DFT results

crystal & symmetry & case & theory & remark & result \\
\hline
Zr$_{2}$WAu & P4/mmm & - & DFT-HSE06 & doubtful: it includes the strain energy of another functional's geometry & formation enthalpy -0.23 eV atom⁻¹ \\
Sr10N4SeS3 & P1 & - & DFT-r2SCAN & - & electron band mass 0.31 m₀ \\
Al$_{8}$N$_{4}$P$_{2}$SbAs & Cm & - & PET-OMat-S (machine-learned potential) & - & lowest ω$_{opt}$(Γ) (< 0 if imaginary) -74.45 cm-1 \\
A-type Y2O3 & P-3m1 & - & DFT-PBEsol & - & orientationally averaged effective hole mass (harmonic average) 0.875 m₀ \\
Sc$_{5}$TiRu$_{8}$In$_{2}$ & P2/m & - & DFT-r2SCAN & - & calculated electronic band gap 0.00 eV \\
Na2CoSe2 & Ibam & spins 120° spiral & DFT-PBEsol & - & magnetization M 0.00 μB/atom \\
monoclinic Ba$_{2}$BiTaO$_{6}$ & - & biaxially strained by +3% in the (010) plane & GLLB-SC & - & electron band mass 0.61 m₀ \\
Hf$_{2}$S$_{3}$Se & R3m & - & HSE06+D3(BJ) & - & calculated minimum direct energy gap 1.704 eV \\
MnTaMoIr & P-43m & - & DFT-PBEsol & - & bulk modulus K 246 GPa \\
Mn$_{2}$AlZn & P4/mmm & - & DFT-r2SCAN & - & lattice constant a 3.852 angstrom; lattice parameter c 3.678 angstrom; calculated density 6.154 g/cm^3; ⟨d$_{NN}$⟩ 2.663 angstrom \\
Ba$_{3}$Ti$_{2}$O$_{7}$ & Imm2 & - & DFT-r2SCAN & - & volume per atom 14.3 Å^3/atom \\
CeWO$_{4}$ & C2/c & - & DFT-r2SCAN & - & magnetization M 0.03 μB/atom \\